Computed values

According to r²SCAN+rVV10, against HSE06's band edges, the Ge$_{As}$ defect in triclinic Bi$_{7}$As$_{9}$O$_{24}$ (space group No. 1) has a defect's deepest level, from the nearer band edge of 1.64 eV, a defect's donor level, below the conduction-band bottom of 2.06 eV and a defect's acceptor level, above the valence-band top of 1.64 eV. According to a hydrogen-like model (on r²SCAN's band mass), the Ga$_{Sn}$ defect in monoclinic BeSnAsP (space group No. 9) (remark: a hydrogen-like estimate) has a defect's deepest level, from the nearer band edge of 0.03 eV and a Ga's acceptor level above the valence-band top of 0.03 eV. According to r²SCAN+rVV10, against HSE06's band edges, In on Sn's site in Ag2PbAl2Sn3S8 (space group P21/c) has a defect's deepest level, from the nearer band edge of 0.80 eV, a defect's donor level, below the conduction-band bottom of 1.03 eV and a defect's acceptor level, above the valence-band top of 0.80 eV. According to r²SCAN+rVV10, against HSE06's band edges, the Be$_{Al}$ defect in tetragonal ZnAl$_{6}$As$_{4}$Se$_{4}$ (space group No. 113) has a defect's deepest level, from the nearer band edge of 0.10 eV and a dopant acceptor level above the valence-band top of 0.10 eV.